Computed values

At the DD-r2SCANH level, CdHgIn2F10 in P-1, #2 (lattice parameters set to ZnHgIn2F10 values) shows a calculated energy gap of 6.92 eV.
According to DFT (PBEsol), LaScIn2O6 in R-3 has a total (electronic + ionic) dielectric constant of 16.3.